VASP (PBEsol, Makov-Payne) gives the Se dopant in Al$_{48}$N$_{48}$ a depth of the (+/−) level of -0.0913 eV, an effective U of 0.359 eV and a vertical ionization energy of the defect of 0.608 eV.
Our DFT code (r2SCAN, Freysoldt) predicts that the C dopant in Al$_{24}$Ga$_{24}$N$_{48}$ has a depth of the (+/−) level of 0.321 eV, an effective U of 0.529 eV and a vertical ionization energy of the defect of 1.23 eV.
VASP (PBEsol, Makov-Payne) predicts that Ge in Al36Ga12N48 has a depth of the (+/−) level of -0.111 eV and a vertical ionization energy of the defect of 1.46 eV.
VASP (PBEsol, Makov-Payne) predicts that C in Al16Ga30In2N48 at +0.6% strain has a depth of the (+/−) level of -0.417 eV, an effective U of 0.905 eV and a vertical ionization energy of the defect of 0.595 eV.
HSE (32% exact exchange) with Kumagai-Oba charge correction gives C-doped Al$_{17}$Ga$_{29}$B$_2$N$_{48}$ under −0.85% strain a depth of the (+/−) level of 0.282 eV and an effective U of -0.237 eV.
Our DFT code (r2SCAN, Freysoldt) predicts that the S dopant in Al$_{28}$Ga$_{20}$N$_{48}$ has a depth of the (+/−) level of -0.613 eV and a vertical ionization energy of the defect of 0.000406 eV.
Our DFT code (r2SCAN, Freysoldt) predicts that C in Al12Ga33In3N48 has a depth of the (+/−) level of -0.166 eV, an effective U of 0.562 eV and a vertical ionization energy of the defect of 0.827 eV.
HSE (32% exact exchange) with Kumagai-Oba charge correction gives Se-doped Al$_{32}$Ga$_{16}$N$_{48}$ under +1.3% strain a depth of the (+/−) level of -0.0470 eV, an effective U of 0.189 eV and a vertical ionization energy of the defect of 0.870 eV.
VASP (PBEsol, Makov-Payne) predicts that Ge-doped Al$_{12}$Ga$_{36}$N$_{48}$ under +1% strain has a depth of the (+/−) level of -0.980 eV and a vertical ionization energy of the defect of 0.452 eV.
VASP (PBEsol, Makov-Payne) predicts that C-doped Al$_{16}$Ga$_{32}$N$_{48}$ under +0.1% strain has a depth of the (+/−) level of -0.457 eV, an effective U of 0.991 eV and a vertical ionization energy of the defect of 0.556 eV.
Our DFT code (r2SCAN, Freysoldt) predicts that Ge in Al38Ga10N48 has a depth of the (+/−) level of 0.187 eV, an effective U of -0.270 eV and a vertical ionization energy of the defect of 1.81 eV.
VASP (PBEsol, Makov-Payne) gives S in Al41Ga7N48 a depth of the (+/−) level of -0.335 eV and a vertical ionization energy of the defect of 0.689 eV.